Simulation summary

SevenNet-0 (machine-learned potential) predicts that IrPt4Ni3Si4 in Pm has a polycrystalline shear modulus in the Voigt-Reuss-Hill approximation of 14.14 GPa, an isotropic Young's modulus in the Voigt–Reuss–Hill (VRH) scheme of 41.48 GPa, a ν_VRH of 0.466, a longitudinal sound speed in the polycrystalline material of 4.115 km/s, a polycrystalline transverse sound velocity of 1.036 km/s and a θ_D from elastic constants of 148.9 K.
r2SCAN+D3(BJ) predicts that C3H5AuClN in P2_1/m, No. 11 (at 0.5 GPa) has an atomic volume of 12 Å³/atom.
DFT-HSE06 predicts that ScRhGe in P-62m (-1.6% uniaxial strain along [11-20]) has an atomic volume of 16 Å³/atom.
SevenNet-0 (machine-learned potential) gives Cr3Ti2 in I4/mmm, No. 139 a lowest zone-center optical phonon frequency (negative if imaginary) of 95.16 1/cm.
DFT (LDA) predicts that P2YbZn2 in P-3m1, No. 164 (remark: doubtful: it includes the strain energy of another functional's geometry) has a heat of formation of -0.8 eV/atom.
DFT-r2SCAN gives Al2In2N5Sc in I-4m2, No. 119 (on the lattice of In2GaAl2N5) a hole conductivity effective mass (directional harmonic mean) of 0.872 m_e.
DFT-PBEsol gives Ca2CdO3 in P-3m1, No. 164 a bulk elastic modulus of 124 GPa.
DFT-r2SCAN gives In2Mg in I4/mmm, No. 139 a density of states N(E) averaged over approximately E_F ± 0.2 eV of 0.383 states/eV per atom, a mean Fermi velocity ⟨v_F⟩ of 12.13 10⁵ m/s, an elastic stiffness constant C11 of 62.21 GPa, an elastic stiffness constant C12 of 34.97 GPa, an elastic stiffness constant C13 of 35.02 GPa and an elastic stiffness constant C33 of 72.22 GPa.
MACE-MPA-0 (machine-learned potential) gives Al3CoRu2 in P4/mmm, No. 123 a bulk elastic modulus of 188 GPa.
DFT-PBEsol predicts that Na4Li4HfTiO8 in P-1 (remark: doubtful) has an electron effective mass of 2.04 m_e.
rSCAN predicts that B6NbSc2 in P6/mmm, No. 191 (+5.4% shear strain between [11-20] and [1-100]) has a density of states N(E) averaged over approximately E_F ± 0.2 eV of 0.177 states/eV per atom, an energy relative to the unstrained structure of 23.36 meV atom⁻¹ and a shear stress τ of 14.52 GPa.
DFT (LDA) gives C3Si in Pmma, No. 51 a calculated electronic band gap of 0.6 eV.